Calculated properties

With DD-r2SCAN, we obtain for Si on Y's site next to interstitial O in cubic Y2O3 (space group Ia-3) (in its lowest form at each charge) (remark: not checked against measurements) a minimum eigenvalue of the elastic dipole tensor P(q = -1), electron chemical potential at the VBM (positive for a defect that expands the host) of -4.7 eV, an intermediate principal double-force moment of the defect (elastic dipole, positive = expansive), charge -1, Fermi level at the top of the valence band of -1.5 eV and a maximum eigenvalue of the elastic dipole tensor P_ij for q = -1 and E_F = E_VBM (positive = expansive) of 15.9 eV.